PBE predicts that a P-for-N substitution (P_{N}) in cubic zirconium nitride (dopant: P, 6.25%) has an a of 4.644 Å, a mean dopant-site bond length (CN = 6) of 2.455 Å and a change in cell volume per atom of 3.322 %.

rev-vdW-DF2 predicts that a sheet of FePTe3 [C2/m] (1 layer) has a cleavage energy Ecl of 0.39 J/m².

PBE+D3(BJ) predicts that a 2D sheet of VSnS2Se2 [Pm] (1-layer-thick film) has a cleavage energy Ecl of 0.43 J/m².

LDA gives bismuth pentafluoride (BiF5) [I4/m] a calculated maximum gap around the Fermi energy of 3.316 eV and a calculated electronic gap between occupied and empty levels of 1.658 eV.

r2SCAN predicts that C15 MgZn2 has a DOS within ~0.4 eV of EF of 0.244 states/eV per atom.

PBEsol gives Cs2FI [P4/mbm] an elastic stiffness coefficient c13 of 6.45 GPa, an elastic stiffness coefficient c33 of 36.50 GPa, an elastic stiffness coefficient c44 of 5.78 GPa, a Poisson's ratio (Voigt–Reuss–Hill average) of 0.289, a speed of sound (longitudinal, polycrystalline) of 2.192 km/s and a vt (polycrystal) of 1.194 km/s.

optB88-vdW predicts that a Mo-for-Ti substitution (Mo_{Ti}) in rock-salt titanium nitride (1/16 substitution) has a DOS within ~0.4 eV of EF of 0.435 states/eV per atom.

rev-vdW-DF2 gives a (11-20) film of GeTe (about 13 Å thick, with Cd for the outermost Ge) a conduction band minimum below the vacuum level of 4.48 eV.

PBEsol predicts that the (11-20) surface of delafossite CuYO2 [R-3m] (7.0 Å film) has an average nearest-neighbor distance of 1.887 Å, a film thickness t from the outermost nuclear positions of 5.129 Å and a shortest interatomic distance d_min of 1.791 Å.

PBE predicts that the fluorite-type platinum dialuminide(110) surface (10.4-Å-thick slab) (remark: doubtful: it includes the strain energy of another functional's geometry) has a surface energy per unit area of 1.35 J/m².

SevenNet-0 (machine-learned potential) predicts that AuAsO3 [C2/c] has a volume of 20.5 Å³ per atom.

PBEsol gives a C-for-P substitution (C_{P}) (next to 2 Al and 2 Ga) in Ga3Al3N4P2 [Cm] (dopant: C, 25%) an a of 12.44 Å, a unit cell dimension b of 3.237 Å, a unit-cell parameter c of 7.968 Å, a mean dopant-site bond length (CN = 4) of 1.962 Å and a change in cell volume per atom of -4.979 %.

PBEsol predicts that a neutral Sn-on-Se antisite (Sn_{Se}) (next to 1 Sn and 2 Ti) in a sheet of Ti3SnSe8 (36 atoms per supercell) has a vertical distance between the top and bottom atoms of 4.019 Å, an average outward movement of the atoms coordinating the defect site of 0.066 Å and a greatest distance moved by any host atom of 0.561 Å.

LAK predicts that Rh [Fm-3m] has a DOS within ~0.4 eV of EF of 1.293 states/eV per atom.

vdW-DF-cx gives a neutral Li interstitial defect (Li_{i}) in La5YO9 [Cm] (30-atom supercell, referenced to the pure elements) (remark: doubtful: it includes the strain energy of another functional's geometry) an E_f of 1.96 eV.

HSEsol gives an As-for-Ge substitution (As_{Ge}) in zinc-blende SiGe (dopant: As, 12.5%) (remark: doubtful: the moment doesn't fit the electron count, so bands are partly filled on this k-mesh) a calculated electronic gap between occupied and empty levels of 0.000 eV, a cell spin magnetic moment of 0.750 μB and a max. atomic spin moment ms of 0.065 μB.